Computed values

crystal  space group  system  method  remark  result
gas-phase reaction WF6 + Si(OH)3(Si(OH)3) → W(Si(OH)3)F5 + SiF(OH)3  -  second reactant: a molecular model of an oxygen vacancy, which is an Si-Si bond; surface modeled: silica  PBE0-D3(BJ) on a saddle from the learned potential OrbMol-v2  not checked against measurements; DFT didn't confirm this saddle  electronic energy of the singlet transition state relative to the separated reactants 119.5 kJ mol⁻¹
gas-phase ligand exchange TaH3Cp2 + Al(CH3)3 → TaH2(CH3)Cp2 + AlH(CH3)2  -  -  transition-state theory with Eckart tunneling on PBE0-D3(BJ)//ωB97X-D3(BJ)  not checked against measurements  base-10 logarithm of the limiting high-pressure rate constant k∞ in cm³ molecule⁻¹ s⁻¹ at 100 °C -31.2; base-10 logarithm of the limiting high-pressure rate constant k∞ in cm³ molecule⁻¹ s⁻¹ at 200 °C -27.9; base-10 logarithm of the limiting high-pressure rate constant k∞ in cm³ molecule⁻¹ s⁻¹ at 300 °C -25.7; base-10 logarithm of the limiting high-pressure rate constant k∞ in cm³ molecule⁻¹ s⁻¹ at 400 °C -24.2
a-Na₂Si₂O₅  -  reaction Si-O + HF → Si-F + H-O of one molecule with one Si-O bond, at one 1.67 Å bond picked as typical, with the attacked Si bonded to 4 O, and the leaving O to 2 Si at an angle of 128° to the bond  transition-state theory on r²SCAN+rVV10  not checked against measurements; a learned potential made the glass; other bonds change too; may be several orders of magnitude too high; the search is unsure in glasses with a metal; the highest of 2 saddles; rough, as the saddle's unstable mode wasn't resolved; no tunnelling or back reaction  log₁₀ of the pseudo-first-order rate constant per bond in s⁻¹, in equilibrium with gas at 1 bar and 25 °C -15.7
ZrO₂ in the polar orthorhombic Pca2_1 structure with Sr replacing 3.12% of the cations and O vacancies on 1.56% (compensating) and 1.56% (uncompensated) of the O sites  -  stress-free, one quasi-random Zr31SrO62 cell, single domain, axis 1 the long one and 3 along the polarization as counted from fluorite  LDA  not checked against measurements  piezoelectric coefficient d33 -4.4 pm/V; piezoelectric coefficient d31 0.9 pm/V; piezoelectric coefficient d32 -3.4 pm/V; piezoelectric coefficient d15 -0.9 pm/V; piezoelectric coefficient d24 9.3 pm/V; d33,f with in-plane substrate clamping, along c -5.33 pm/V
HCl-dosed hydroxylated m-ZrO₂(001), 7.5 bridging OH/nm² before dosing and 7.5 HCl/nm² adsorbed  -  reaction HCl(g) → HCl(surface, split or whole), 1.07 nm² cell  r²SCAN+rVV10  not checked against measurements; a rebuilt layer, which a real surface needn't reach  avg. reaction energy, zero to current coverage -1.04 eV; mean energy of reaction for raising the coverage from 5.6 per nm² to this value -0.54 eV
Si–Si bond oxidation in SiH₂(SiH₃)-SiH₃ (Si cluster model) by aqueous HO₂⁻  -  1 further explicit water, etchant at 1 mol/L, multistep oxidation  ωB97M-V/SMD//B3LYP-D4  this method missed its lab check; with so few waters the barrier may be far off  gas-phase electronic component of the free-energy barrier at 25 °C -132.0 kJ mol⁻¹; solvation contribution to the Gibbs free energy of activation (implicit solvent, 25 °C) 121.7 kJ mol⁻¹; ZPE correction to the activation free energy at 25 °C 2.4 kJ mol⁻¹; thermal enthalpy correction to ΔG‡ (excluding ZPE) at 25 °C 1.5 kJ mol⁻¹; entropic component of the activation free energy (−TΔS, 25 °C) 43.0 kJ mol⁻¹
amorphous multicomponent oxide with In, Ga and Zn cations in a mole ratio of 10:1:1  -  O atom (bonded to 4 In at 2.09 to 2.25 Å), defect-free, quenched sample 5  LAK on r²SCAN geometries  such values missed their lab check; a learned potential made the glass  ¹⁷O quadrupole coupling C_Q (eQV_zz/h) -2.03 MHz
h-BN  -  Mg on the B site, at the measured lattice, charge 0, spin 1/2, about C1 symmetry, nucleus: N with 3 B at 1.44 to 1.45 Å, 2.4 Å from the atom with the most spin, mean of 2 alike  DD-PBE0 on HSE06 geometries  -  isotropic part of the nitrogen-14 hyperfine tensor 9.01 MHz; ¹⁴N dipolar HFCC A_dip (A∥ = A_iso + 2A_dip) 2.50 MHz; Voronoi spin population of the atom 0.039 electrons
trisilylamine adsorbed on clean Ni(111)  -  coverage 1.20 per nm², intact  r²SCAN+rVV10  at best metastable, as a reacted form is lower in r2SCAN+rVV10  d_min(Si_ads-Ni_surf) 2.24 Å; d_min(N_ads-Ni_surf) 2.12 Å; d_min(H_ads-Ni_surf) 1.54 Å; largest Δr(Si–H) upon adsorption 0.246 Å; largest Δr(Si–N) upon adsorption 0.061 Å
Ag solute at the fcc Ir Σ3 (112)[11̄0] STGB  -  substituting for Ir, 5.52 solute atoms per nm²  PBEsol+SOC + Landauer transport  the same calculation in r2SCAN missed its lab check on pure metals' clean boundaries; may not be converged  added area-specific resistance vs. the undoped boundary 0.211 fΩ m²; Sharvin-corrected specific resistance 0.812 fΩ m²; average electron reflection coefficient 60.7 %; Landauer G/A 0.7474 ×10¹⁵ S/m²
Ni₃Si  Pm3̄m, no. 221  V_Si–Ar complex, Ar next to 12 Ni  RPBE on rescaled r²SCAN geometries  not checked against measurements; the lowest interstitial has a host atom off its site, which may take a high barrier to reach; in the undisturbed crystal it would dissolve less, bind to vacancies more strongly and perhaps move faster; the small cell strains the interstitial, raising its energy  Eb of interstitial Ar to the vacancy (no ZPE, Eb > 0 for attraction) 5.78 eV; Ar–vacancy binding energy (relative to interstitial Ar, positive for attraction, with r2SCAN ZPE correction) 5.79 eV
HfZrO4  Pc  La on Zr's site next to a vacancy of O, on the O site with 1 Hf + 2 Zr neighbours at a mean 2.11 Å, net spin 1 μB at charge 0 and 0 μB at charge -1  DD-r²SCAN  the host also self-traps holes; such values missed their lab check  vertical optical emission energy, defect to valence band, charge -1 before capture 4.13 eV; vertical hole photoionization energy of the defect in charge state 0 5.82 eV